First-principles data

ZrSnO4 in P-3m1, phosphorus dopant on an oxygen site (next to 3 Sn), substituted fraction x = 1/16 | r2SCAN+rVV10 | total spin magnetic moment of the cell: 1 Bohr magnetons | maximum local spin moment: 0.298 Bohr magnetons
In5P4As in R3m, silicon dopant on a phosphorus site (site 1 of 4), substituted fraction x = 1/16 | DFT (PBEsol) (remark: doubtful) | total spin magnetic moment of the cell: 0.480 Bohr magnetons | maximum local spin moment: 0.046 Bohr magnetons
antimony selenoiodide (SbSeI) in Pnma, bismuth dopant on a selenium site, substituted fraction x = 1/8 | PBE+D3(BJ) (remark: doubtful) | total spin magnetic moment of the cell: 0.987 Bohr magnetons
LiIO3 in P3, neutral I vacancy, 30-atom cell | DFT-LDA (remark: doubtful) | total spin magnetic moment of the cell: 0.002 Bohr magnetons | maximum local spin moment: 0.000 Bohr magnetons
Na6O2BrCl in Fm-3m, selenium dopant on a chlorine site, substituted fraction x = 1/4 | DFT (PBEsol) | total spin magnetic moment of the cell: 0.998 Bohr magnetons | maximum local spin moment: 0.152 Bohr magnetons
C in Fd-3m, P substituting for C, 1 in 54 | r2SCAN meta-GGA (remark: doubtful) | total spin magnetic moment of the cell: 0.214 Bohr magnetons | maximum local spin moment: 0.011 Bohr magnetons
A15 V3Al, lead dopant on an aluminum site, substituted fraction x = 1/8 | r2SCAN+rVV10 | total spin magnetic moment of the cell: 12.58 Bohr magnetons | maximum local spin moment: 0.587 Bohr magnetons
LaBi2FeO6 in R3, neutral O vacancy (4-fold site), 30-atom cell | r2SCAN meta-GGA | total spin magnetic moment of the cell: 13 Bohr magnetons | maximum local spin moment: 3.604 Bohr magnetons
Y2ScInN4 in I-4m2, carbon dopant on a nitrogen site (next to 1 In, 2 Sc and 3 Y), substituted fraction x = 1/16 | r2SCAN meta-GGA (remark: doubtful) | total spin magnetic moment of the cell: 0.407 Bohr magnetons | maximum local spin moment: 0.133 Bohr magnetons
ZrSnC2 in P3m1, neutral missing tin atom (site 3 of 4), periodic cell with 48 atoms | DFT (PBE) (remark: doubtful: the moment doesn't fit the electron count, so bands are partly filled on this k-mesh) | total spin magnetic moment of the cell: 0.515 Bohr magnetons | maximum local spin moment: 0.468 Bohr magnetons
Ga2AlPAs2 in I-4m2, neutral missing gallium atom, +2% biaxial strain in the (001) plane of the ordered structure, 30-atom supercell | DFT (PBE) | total spin magnetic moment of the cell: 0.975 Bohr magnetons | maximum local spin moment: 0.096 Bohr magnetons
indium fluoride (InF3) in R-3c, cadmium dopant on an indium site, substituted fraction x = 1/8 | DFT (PBEsol) (remark: doubtful) | total spin magnetic moment of the cell: 1 Bohr magnetons | maximum local spin moment: 0.129 Bohr magnetons